Computed values

La3Bi2Te3 (P63/mcm) by r²SCAN+rVV10 → net magnetic moment 0.00 μB per atom
Ra2PbTiO6 (P63/mmc) by r²SCAN → bulk modulus 125 GPa